Calculated properties

## ZnRu₃SiGe (I4/mmm)
MACE-MPA-0 (machine-learned potential) results
elastic Debye temperature: 426.6 K

## Al₂GaZr (I4/mmm)
vdW-DF3-opt1 results
elastic Debye temperature: 503.4 K

## Sc₂AgAsSe₂ (I4̄m2)
PBEsol results
elastic Debye temperature: 137.2 K

## BaCaHgF6 (Imm2)
PBEsol results
elastic Debye temperature: 230.8 K

## GaInCdTe₄ (I4̄)
PBEsol results
elastic Debye temperature: 173.3 K

## InCu₂Ni (P4/mmm)
PBEsol results
elastic Debye temperature: 328.8 K

## HfAuIn (Cmcm)
PET-MAD-S 1.6 (machine-learned potential) results
elastic Debye temperature: 138.6 K

## Mg2ZrCu (P4/mmm)
PBEsol results
elastic Debye temperature: 340.2 K